First-principles data

- ZrWMo2 in Fm-3m: MS0 average volume per atom 16.7 Å^3/atom
- SrBiBO4 in C2/m: SevenNet-l3i5 (machine-learned potential) (remark: without LO-TO splitting) highest phonon wavenumber at q = 0 (without LO–TO splitting) 1248 cm^-1
- BaMg2Pt in R3m: PBEsol calculated Eg 0.00 eV
- Y3Zn2CdIn6 in C2/m: optB88-vdW (remark: doubtful: it includes the strain energy of another functional's geometry) E_form -0.41 eV atom⁻¹
- HfSn2S3Se3 in P3m1: HSE06+D3(BJ) calculated lowest direct bandgap 1.982 eV, directionally averaged hole effective mass (harmonic mean) 0.338 m_0, G_VRH 27.93 GPa, isotropic Young's modulus in the Voigt–Reuss–Hill (VRH) scheme 68.74 GPa, single-crystal elastic constant C11 137.0 GPa, single-crystal elastic constant C12 32.87 GPa
- Ti2ZrNi4Sb4 in I-42m, +3% shear strain between [100] and [001]: r2SCAN calculated lowest direct bandgap 1.097 eV
- calcium tungstate in P2/c, +1.6% biaxial strain in the (100) plane, other dimensions held: r2SCAN mean nearest-neighbor separation 1.915 Å, shortest O–neighbor distance in the first coordination shell 1.780 Å, longest O bond length in the first coordination shell 2.386 Å
- ScSb3Se6 in R3m: r2SCAN+D3(BJ) calculated lowest direct bandgap 0.579 eV
- ZrV2Ga4 in I4/mmm: PBEsol E_form -0.46 eV atom⁻¹
- TaNbPt2Au8 in C2/m: PET-OMat-S (machine-learned potential) E_form -0.09 eV atom⁻¹
- Ti4BN3 in R-3m: LDA (remark: doubtful: it includes the strain energy of another functional's geometry) E_form -1.76 eV atom⁻¹
- Sn2OFBr in Cmme: LDA electron effective mass m* 0.29 m_0
- NaYO2 in P63/mmc, -2% uniaxial strain along [11-20]: r2SCAN low-frequency dielectric constant 13.6
- Ga3AlB3N7 in R3m: optB88-vdW calculated lowest direct bandgap 3.491 eV
- Ta2WVP4 in P-6m2: HSE06 (remark: doubtful: it includes the strain energy of another functional's geometry) E_form -0.88 eV atom⁻¹
- CaCdSi in P4/nmm, on the lattice of CaMgSi: PBEsol (ρλ)_c 67.40 10⁻¹⁶ Ω m²